Q: What does PBE0-D3(BJ) on r²SCAN+rVV10 geometries give for one Cl2 molecule in amorphous Si40C44H60 (SiC:H, [H] = 42 at.%) (lowest-energy site in one cell, centered 2.26 Å from the nearest atom of the pristine glass, shortest contact Cl–H 2.22 Å) (remark: not checked against measurements; the glass is a bond-switching model; for the intact gas, which may also react with the glass)?
A: The solution energy (from the free gas, negative if bound) is 0.47 eV.

Task: estimate the PBEsol at r²SCAN's lattice result for Ga on Hf's site next to interstitial H in HfZrO4 (Pc) (polar orthorhombic phase, Hf and Zr in alternate (001) planes, charge 0, C1 symmetry, local vibrational mode: the highest of 2, mainly a stretch of O-H).
Answer: harmonic wavenumber 3219 cm-1